First-principles data

zinc-blende ZnS(110) with 1 H2S per top Zn (⅓ dissociated into SH and H), surface S atom (bonded to H and Zn, and to Hf of the adsorbate; accepting an H bond from S, donating an H bond to S; level with the adsorbate-free surface's top heavy atom) beside reacted HfCl4 (turned into Cl4H2HfS (with H2S from the slab, on S and Zn)), θ = 0.82 nm⁻² by PBEsol ΔSCF on r2SCAN+rVV10 geometries (remark: its lab check passed, but had no case like this; the surface is metastable, as it has a lower form; other products may be lower) → core-level S 2p3/2 binding energy (from the vacuum level of the adsorbate-free surface, calibrated to one measured line) 167.12 eV, core-level S 2p3/2 binding-energy shift (relative to the substrate's own line) 0.64 eV